Simulation summary

r2SCAN+rVV10 with HSE06 band edges run on tin monoxide monolayer on a vanadium ditelluride electrode (remark: this method failed a lab check: a barrier's change between two contacts, against spectra) finished: electron barrier = 2.51 eV, hole barrier = 1.48 eV
r2SCAN+rVV10 run on Fm3̄m copper (100)/Fm3̄m zirconium nitride (100) finished: work of separation = 2.18 J/m², shortest distance across = 2.14 Å, contact potential = 2.51 eV
DFT-r2SCAN run on MnFe4CoRh2 (P4/mmm) finished: largest atomic moment = 3.88 μB, magnetisation = 2.20 T, size of the spin polarisation at Fermi level = 6 %, lead of parallel spins over the best other order = 33 meV per magnetic atom
r2SCAN+rVV10 with HSE06 band edges run on Fm-3m SrF2(110) on I4/m Ba2CaWO6(112) finished: valence offset (film less substrate) = -2.32 eV, conduction offset (film less substrate) = 2.50 eV
DFT-r2SCAN run on TiNbNH (P3m1) (remark: the crystal is unstable) finished: energy given off on taking up solid Mg = 1.24 eV per Mg atom
r2SCAN+rVV10 run on P6₃/mmc ruthenium (101̄0)/Pnma molybdenum trioxide (100) finished: shortest distance across = 1.89 Å, interface dipole = -1.79 eV
DFT-r2SCAN run on Al₁₅Nb₂TaZr₂ (I4/mmm, tetragonal) finished: energy given off on taking up solid Al = 0.00 eV per Al atom, mass that the first step takes up as Al = 0.0 %
r2SCAN+rVV10 with HSE06 band edges run on F-43m GaSb(111)A on P-3m1 BaMg2Bi2(0001), fit 2 finished: valence offset (film less substrate) = 0.0542 eV, conduction offset (film less substrate) = 0.0984 eV
r2SCAN+rVV10 run on F4̄3m gallium antimonide (110)/P2₁/c neodymium diselenide (100) finished: work of separation = 0.607 J/m², shortest distance across = 2.63 Å, interface dipole = -0.201 eV
r2SCAN+rVV10 run on F-43m CuBr(110) on Pnma LaGaO3(100) finished: work of separation = 0.892 J/m², shortest distance across = 1.93 Å, interface dipole = 0.932 eV
r2SCAN+rVV10 with HSE06 band edges run on Fm3̄m barium oxide (100)/Fd3̄m silicon (110) junction, lattice match 3 finished: valence offset (film less substrate) = -1.71 eV, conduction offset (film less substrate) = 0.406 eV
r2SCAN+rVV10 run on platinum dioxide/platinum diselenide van der Waals heterostructure finished: binding energy = 16.8 meV/Å², spacing = 2.99 Å, interface dipole = 0.261 eV
r2SCAN with HSE06 band edges run on Pt3Co on amorphous HfSiO4 (remark: a learned potential made the glass; doubtful) finished: hole barrier = 3.46 eV
r2SCAN+rVV10 run on Pm-3m SrTiO3(100) on C2221 Y3TaO7(010) finished: work of separation = 1.65 J/m², shortest distance across = 1.78 Å, interface dipole = 0.265 eV
r2SCAN+rVV10 run on P6₃/mmc molybdenum ditelluride (0001)/R3m indium monoselenide (0001) finished: work of separation = 0.249 J/m², shortest distance across = 3.73 Å, interface dipole = -0.0845 eV
r2SCAN+rVV10 run on P4₂/mnm tantalum dioxide (110)/Im3̄m lithium (110) finished: work of separation = 1.93 J/m², shortest distance across = 1.91 Å, contact potential = 0.295 eV
r2SCAN+rVV10 run on Fm3̄m potassium chloride (100)/R3̄m Ca₂AsI (101̄4) finished: work of separation = 0.572 J/m², shortest distance across = 2.89 Å, interface dipole = -1.61 eV
r2SCAN+rVV10 with HSE06 band edges run on Fm3̄m sodium chloride (100)/Fd3̄m germanium (110) junction, lattice match 2 finished: valence offset (film less substrate) = -3.25 eV, conduction offset (film less substrate) = 2.76 eV
r2SCAN+rVV10 with HSE06 band edges run on Fm3̄m barium oxide (100)/P3̄m1 barium magnesium niobate (011̄1) junction finished: valence offset (film less substrate) = 0.667 eV, conduction offset (film less substrate) = -0.364 eV
r2SCAN+rVV10 run on Pm3̄m TaIr₃ (100)/F4̄3m beryllium telluride (100), lattice match 2 finished: shortest distance across = 2.40 Å, interface dipole = -1.16 eV
r2SCAN+rVV10 run on Fm3̄m cesium fluoride (110)/Cmce Ba₂PdF₆ (100), lattice match 2 finished: work of separation = 0.766 J/m², shortest distance across = 2.50 Å, interface dipole = -2.02 eV
r2SCAN+rVV10 run on Fm3̄m potassium chloride (110)/F4̄3m ErNiSb (110), lattice match 2 finished: work of separation = 1.01 J/m², shortest distance across = 2.70 Å, interface dipole = -2.32 eV
r2SCAN+rVV10 run on Fm3̄m magnesium selenide (100)/P6₃mc magnesium telluride (112̄0) finished: work of separation = 0.288 J/m², shortest distance across = 2.92 Å, interface dipole = -0.832 eV
r2SCAN+rVV10 run on P6₃/mmc Pt₂B (0001)/Fm3̄m calcium sulfide (100) (remark: this method failed a lab check: work of separation) finished: work of separation = 1.38 J/m²